Computed values

At the optB88-vdW//rev-vdW-DF2 level, detachment of CH2CHCH2 from surface-bound Ir(CH2CHCH2), with both CH2CHCH2 and Ir staying adsorbed, on Ir(100) (remark: the same calculation in rev-vdW-DF2 missed its lab check; an earlier saddle may be higher) shows an activation barrier from the adsorbed reactant of 0.51 eV.